Simulation summary

Calculations on Sn3As2SeS5 (P1, triclinic) (+0.5% biaxial strain parallel to (010)) with PET-OMAD-S (machine-learned potential) yield a volume of 25.0 Å³/atom. With GLLB-SC, we obtain for Ga2AlB3N2P4 (Cm, monoclinic) a calculated band gap of 0.49 eV.